Computed values

SrPt2ZnAl (I-4m2) | DFT (r2SCAN) | Pt 5d electron count per atom (filled states) 9.3 | E$_F$-referenced center of mass of the occupied Pt 5d partial DOS -3.42 eV | Zn 3d electron count per atom (filled states) 10 | E$_F$-referenced center of mass of the occupied Zn 3d partial DOS -7.34 eV | Al 3p electron count per atom (filled states) 2.4 | E$_F$-referenced center of mass of the occupied Al 3p partial DOS -3.66 eV